## tetragonal BaO6SrZr2 (#123)
revPBE results
remark: doubtful: it includes the strain energy of another functional's geometry
energy of formation: -3.2 eV per atom

## monoclinic Ag2Cl5Na3 (#12)
r2SCAN meta-GGA results
remark: doubtful: it includes the strain energy of another functional's geometry
energy of formation: -1.5 eV per atom